We ran DFT (PBEsol) on the band of the Si-O stretch of O bonded to three Hf and Si (one mode per cell) at the reacting site after the step O-H* + SiCl4 → O-SiCl3* + HCl on hydroxylated (1̄11) surface of monoclinic HfO₂ with 2.3 terminal OH/nm² and 2.3 bridging OH/nm² (1.3 nm² cell) (remark: not checked against measurements; the product may have lower forms; rough, from few k-points) and found that its infrared band strength per cell, summed over the two in-plane axes is 140 km/mol. When the reaction Al(CH₃)₂* → Al(CH₃)* + CH₃* on Al/Cu-terminated θ-CuAl₂(101) is calculated with harmonic transition-state theory on RPBE//rev-vdW-DF2, the log10(k_f/s⁻¹) at 200 °C is 5.0, the log10(k_f/s⁻¹) at 300 °C is 6.1, the log10(k_f/s⁻¹) at 400 °C is 6.9 and the lg(k_rev/s⁻¹) at 300 °C, site-normalised, unit coverages is 5.7. When 4L GaSe (AbbA/CaaC/AbbA/BaaB) (sites lettered from the bottom, anions in capitals) is calculated with HSE06 on r²SCAN+rVV10 geometries (remark: not checked against measurements), the mean electrostatic potential at the atomic positions in layer 2 referenced to that in layer 1 (bottom layer counted first) is 23.7 mV, the mean electrostatic potential at the atomic positions in layer 3 referenced to that in layer 2 (bottom layer counted first) is -16.1 mV and the mean electrostatic potential at the atomic positions in layer 4 referenced to that in layer 3 (bottom layer counted first) is -8.4 mV. We ran r²SCAN ΔSCF on r²SCAN+rVV10 geometries on a C atom (in C3H9Si; bonded to 3 H and Si; C-Si 1.88 Å) of reacted SiMe3Cl (split into C3H9Si (on O) and Cl (on Y)) on surface-hydroxylated bixbyite-structured Y₂O₃(111) bearing 3.1 bridge-bonded OH per nm² (coverage 0.52 per nm²) (remark: its lab check passed, but had no case like this; other products may be lower) and found that its C 1s BE (vs. E_vac of the adsorbate-free surface, one-point calibration to experiment) is 288.64 eV. We ran LC-ωPBE-D3(BJ)/SMD//B3LYP-D4 on the aqueous cleavage of the Ge-H bond of GeH3-H by NH2O⁻ (3 further explicit waters, etchant at 1 mol/L, direct path with no adduct) (remark: this method missed its lab check; the change with temperature is unreliable; a lower path may exist; ωB97M-V's barriers for Ge and SiGe are far above those from measured etch rates) and found that its log10 of the reaction rate per bond in 1/s from the Eyring equation at 80 °C with 1 M etchant is -6.7. We ran hybrid DFT (HSE06) on Ga_Si near the SiO₂/GaN heterointerface on the polar faces (5.9 Å into the amorphous SiO2 from interface 1, the Ga face, (0001), of GaN against SiO2, at a site bonded to 4 O) (remark: one site in one model; this method missed its lab check) and found that its Fermi level position above the GaN VBM where the stable charge state changes between 0 and -1 is 0.27 eV, its CTL (0/-1) depth below the GaN CBM is 2.94 eV, its E(0/-1) − E_V, with E_V of amorphous SiO₂ is 1.34 eV and its trap depth below the conduction band of amorphous SiO₂, 0/-1 transition is 6.13 eV. We ran r²SCAN+rVV10//rev-vdW-DF2 on the reaction CH3CH(CH3)OH* → CH3CH(CH2)OH* + H* on Ir(111) precovered with 2.9 PF3 per nm² (1.03 nm² cell) (remark: the same calculation in rev-vdW-DF2 missed its lab check on clean surfaces' barriers; any barrier to entering the layer is left out) and found that its apparent activation barrier, referenced to the gas-phase reactant is -0.52 eV. When zinc cluster (n = 5) on a graphene support (lowest form found, unreacted with the surface) is calculated with r²SCAN+rVV10 (remark: this method missed its lab check; a larger cell may hold a lower, longer shape), the binding energy per atom relative to isolated adatoms (positive = bound) is 0.32 eV, the detachment energy of one atom to an isolated adatom is 0.32 eV, the E_form per atom (vs. bulk metal) is 1.22 eV, the per-atom atomization energy of the supported cluster, to free atoms and the bare surface is 0.47 eV and the dissociation energy into adsorbed 3-atom and 2-atom clusters is 1.00 eV. When AlI₃ adsorbed on the Al/Rh-terminated (110) surface of RhAl precovered with Al at 15.8 nm⁻² (1.01 nm² cell) is calculated with optB88-vdW//rev-vdW-DF2 (remark: the same calculation in rev-vdW-DF2 missed its lab check on clean surfaces; the surface itself rearranges), the adsorption energy, with more negative values meaning stronger binding is -2.56 eV. When the half-reaction [PtCl(OH)₃(H₂O)₂](aq) + 2 e⁻ ⇌ [PtCl(OH)₃]²⁻(aq) + 2 H₂O is calculated with r²SCAN-D4/SMD//B3LYP-D4 with 12 explicit outer waters (remark: the method's mean absolute error on like measurements is 0.30 V), the standard reduction potential E° versus the standard hydrogen electrode is 0.32 V. When the saddle point for the gas-phase AlH(CH₃O)(CH₃) + CH₃OH → AlH(CH₃O)₂ + CH₄ protonolysis reaction (singlet path) is calculated with ωB97X-D3(BJ), the H-C distance (forming bond) is 1.47 Å and the MBO of the forming H–C bond is 0.39. We ran DFT (r2SCAN) on Mo on the Cd site in CdTe (net spin 2 μB at charge +2 and 3 μB at charge +1) (remark: this method missed its lab check) and found that its E(2+/1+) - E_VBM is 0.37 eV and its E_CBM - E(2+/1+) is 0.80 eV.